We ran DFT-r2SCAN on Al6TiHf [#123] and found that its mean atomic volume is 16 A^3/atom. When Ag3Pt [#221] is calculated with HSEsol, the mean atomic volume is 16 A^3/atom. When SnTi2SSe5 [#156] is calculated with r²SCAN+D3(BJ), the mean atomic volume is 23 A^3/atom. We ran DFT-PBEsol on GaY2Si2 [#71] and found that its mean atomic volume is 20 A^3/atom.